DFT results

SnGe2Si5C4 (#6) | PET-MAD-S 1.6 (machine-learned potential) | volume: 14.1 Å³ per atom
Sr2CaMgF8 (I4/mmm) | PET-MAD-S 1.6 (machine-learned potential) | volume: 13.9 Å³ per atom